Simulation summary

monoclinic HfZr3SeTe7 in Pm, no. 6 | r2SCAN+SOC | average DOS within approximately ±0.4 eV of the Fermi level 0.233 states/eV per atom
Sc2Ni6B in Fm-3m | r2SCAN+SOC (remark: doubtful: the average over energy may be far from the value at the Fermi level itself, and can even change the other way) | average DOS within approximately ±0.4 eV of the Fermi level 0.467 states/eV per atom
rhombohedral Fe5Co2Ni in R3m, no. 160, Fe-site Al (site 2 of 5), 1 in 20 | DFT-PBEsol | average DOS within approximately ±0.4 eV of the Fermi level 1.005 states/eV per atom | electron spin polarization in an energy window around E_F -45.63 % | net spin magnetic moment per cell 63.84 Bohr magnetons | largest on-site spin moment 2.643 Bohr magnetons
HfZr2Ti3N6 in P2/m, neutral Ti vacancy (site 2 of 2), 24-atom cell | DFT-PBEsol | average DOS within approximately ±0.4 eV of the Fermi level 0.334 states/eV per atom